MS2 gives BeCdSnSiP4 [I-4] a ΔH_f of -0.19 eV per atom. HSE12s predicts that Hf substituting for Zr in ZrTa2AlC2 [P63/mmc] (1 in 8) has an electronic DOS in a window of about ±0.4 eV centered on the Fermi energy of 0.243 states/eV per atom. PBEsol gives the (110) NiSn6Bi surface [C2/m] (film thickness 10.3 Å) an E_vac − E_F of 4.21 eV. MACE-MPA-0 (machine-learned potential) gives Si on the Al site (site 1 of 4) in Ga4Al4N7P [Pm] (1 out of 8) a substitutional energy of 1.20 eV.